crystal  space group  system  theory  remark  result
AgZn$_2$F$_5$  Cmcm  -  r2SCAN with spin–orbit coupling  -  intrinsic carrier concentration at 900 K 2.7e+15 cm^-3
Au$_2$NbGa  P4/mmm  197Au Mössbauer effect  r²SCAN  -  quadrupolar splitting for Au -0.32 mm/s; main component V$_{zz}$ of the EFG tensor at Au -3.04 ×10²¹ V/m²; EFG asymmetry parameter η at the Au site 0.00
Y$_2$Pd$_3$AuGe$_4$  P-4m2  197Au Mössbauer effect  r²SCAN  -  quadrupolar splitting for Au -0.43 mm/s; main component V$_{zz}$ of the EFG tensor at Au -4.04 ×10²¹ V/m²; EFG asymmetry parameter η at the Au site 0.00
BaAuS$_6$  P-1  -  r2SCAN+rVV10 shifted to the HSE06 gap  -  direct absorption coefficient at 589 nm 44 per μm
Pd$_2$AgAu  Imma  197Au Mössbauer effect  r²SCAN  -  quadrupolar splitting for Au 0.63 mm/s; main component V$_{zz}$ of the EFG tensor at Au 5.93 ×10²¹ V/m²; EFG asymmetry parameter η at the Au site 0.23
Sr$_2$BN$_2$F  Pnma  N antisite on the B site  r2SCAN with HSE06 band edges  further charges may be stable  zero-phonon transition energy for electron capture by the q = +2 defect 2.43 eV
CaYAuTe$_2$Se  Cmcm  197Au Mössbauer effect  r2SCAN+rVV10  -  quadrupolar splitting for Au -0.76 mm/s; main component V$_{zz}$ of the EFG tensor at Au -6.36 ×10²¹ V/m²; EFG asymmetry parameter η at the Au site 0.88
Rb2HgF4  I4/mmm  -  r²SCAN  -  magnitude of the Hg quadrupole coupling constant 96.9 MHz; highest-frequency Hg NQR line 48.5 MHz